First-principles data

When monoclinic Ga₅N₂P₂As [C2, monoclinic] (C2 order) is calculated with GGA-PBEsol (remark: doubtful: it relaxed to a cell whose proportions differ from the given one's by over 8%), the mean electron effective mass is 0.07 m_e.